Simulation summary

SrAlPO [P63mc]; r²SCAN; ρ_calc: 3.46 g/cm3; E_hull (compound itself excluded from the hull): 18 meV per atom; crystal binding energy relative to isolated atoms: 5.01 eV per atom